- hydroxylated m-ZrO2(-111) slab with 4.5 bridge-bonded OH per nm² of surface, C atom (bonded to 3 H and C; one of 2 alike) of intact adsorbed iPrOH, coverage 0.75 per nm²: HSE06 ΔSCF on r2SCAN+rVV10 geometries (remark: not checked against measurements; a bond of the surface opens) C 1s core-level shift (CLS) relative to C bonded to 3 H and C in gas-phase iPrOH, averaged over 2 such atoms -0.79 eV
- β-Si3N4(10-10) slab terminated by 4.5 NH2 and 4.5 NH per square nanometer of surface, C atom (in C6H18HfN3; bonded to 3 H and N; one of 6 alike) of the adsorbed product of the step N-H* + Hf(NMe2)4 → N-Hf(NMe2)3* + HNMe2, coverage 0.76 per nm²: PBEsol ΔSCF on r2SCAN+rVV10 geometries (remark: not checked against measurements; the product may have lower forms) C 1s core-level shift (CLS) vs. C bonded to 3 H and N in gas-phase TDMAH, averaged over 8 such atoms -1.47 eV